{"formula": "Ba3LaO4", "sg": "I4/mmm", "xc": "r2SCAN meta-GGA", "mean Bader charge (Ba) [e]": 1.35, "mean Bader charge (La) [e]": 1.86, "mean Bader charge (O) [e]": -1.48}
{"formula": "V12RuGa3", "sg": "Pmmm", "case": "99Ru Mössbauer spectrum", "xc": "r2SCAN meta-GGA", "isomer shift against Ru metal (Ru) [mm/s]": 0.41, "quadrupole coupling (Ru) [mm/s]": -0.14, "field gradient Vzz (Ru) [×10²¹ V/m²]": -1.78, "field gradient's asymmetry (Ru)": 0.25}
{"formula": "Li(O2)4", "sg": "R-3m", "xc": "r2SCAN+rVV10", "shear modulus [GPa]": 14.1, "Young's modulus [GPa]": 35.2, "Poisson ratio": 0.25, "density [g/cm³]": 2.15, "hydrostatic bulk modulus [GPa]": 22.9, "universal anisotropy index": 0.34}
{"formula": "Ti5Fe4Ag", "sg": "P4/mmm", "xc": "r2SCAN meta-GGA", "field gradient Vzz (Ag) [×10²¹ V/m²]": -3.04, "field gradient's asymmetry (Ag)": 0.00}
{"formula": "LiRaGaF6", "sg": "P312", "xc": "HSE06 hybrid DFT", "calculated least direct gap [eV]": 8.29, "calculated band gap with spin-orbit coupling [eV]": 8.04, "calculated least direct gap with spin-orbit coupling [eV]": 8.08}
{"formula": "CsLuTe2", "sg": "P63/mmc", "xc": "r2SCAN+rVV10", "nearest neighbours (Lu–Te) [Å]": 3.05, "nearest neighbours (Cs–Te) [Å]": 3.75}
{"formula": "Cu2Si2As3P", "sg": "C2", "xc": "r2SCAN meta-GGA", "mean interband ε2 from 800 to 2500 nm": 16}
{"formula": "LiB", "sg": "P63/mmc", "xc": "r2SCAN meta-GGA", "field gradient Vzz (Li) [×10²¹ V/m²]": 0.12, "field gradient's asymmetry (Li)": 0.00, "quadrupole coupling size (Li) [MHz]": 0.115, "highest NQR line (Li) [MHz]": 0.058, "field gradient Vzz (B) [×10²¹ V/m²]": -2.59, "field gradient's asymmetry (B)": 0.00}